Computed values

When the gas-phase silylation TS for SiH₂I₂ + SiHCl₃ → SiH₂ISiCl₃ + HI (singlet-state reaction) is calculated with ωB97X-D3(BJ), the r(H–I) for the bond being formed is 2.12 Å and the forming-bond H-I Mayer BO is 0.26.